Calculated properties

formula	system	method	remark	result
C dangling bond (backed by three Si, a C adatom over a second-layer C) near the interface of nitrided SiO2 on the polar faces of 4H-SiC	0.4 Å into the amorphous SiO2 from interface 1, the Si face, (0001), of 4H-SiC against nitrided SiO2, Fermi level at the VBM of 4H-SiC, against H2 molecules	HISS	one site in one model; not checked against measurements	defect formation energy at charge +1, measured from the H-passivated configuration of the site -0.50 eV; defect formation energy at charge 0, measured from the H-passivated configuration of the site 2.40 eV; defect formation energy at charge -1, measured from the H-passivated configuration of the site 6.14 eV
Si DB backed by three Si atoms near the Si(001)/SiO2 interface, interface model 3	0.9 Å into the Si from interface 2, Fermi level at the VBM of Si, against H2 molecules	HSE06 hybrid DFT	one site in one model; not checked against measurements	defect formation energy at charge +1, measured from the H-passivated configuration of the site 1.22 eV; defect formation energy at charge 0, measured from the H-passivated configuration of the site 1.10 eV; defect formation energy at charge -1, measured from the H-passivated configuration of the site 2.04 eV
trivalent silicon center bonded to two Si and one Ge near the boundary between nitrided SiO2 and Si0.75Ge0.25(110) biaxially strained to match silicon	0.7 Å into the Si0.75Ge0.25 from interface 1, Fermi level at the VBM of Si0.75Ge0.25, against H2 molecules	HSE06 hybrid DFT	one site in one model; not checked against measurements	defect formation energy at charge +1, measured from the H-passivated configuration of the site 1.27 eV; defect formation energy at charge 0, measured from the H-passivated configuration of the site 1.16 eV; defect formation energy at charge -1, measured from the H-passivated configuration of the site 1.84 eV
an N dangling bond (backed by two Si) near the interface of Si3N4 on the polar faces of Al0.25Ga0.75N	3.4 Å into the amorphous Si3N4 from interface 2, the N face, (000-1), of Al0.25Ga0.75N against Si3N4, Fermi level at the VBM of Al0.25Ga0.75N, against H2 molecules	HISS	one site in one model; not checked against measurements	defect formation energy at charge 0, measured from the H-passivated configuration of the site 2.25 eV; defect formation energy at charge -1, measured from the H-passivated configuration of the site 4.62 eV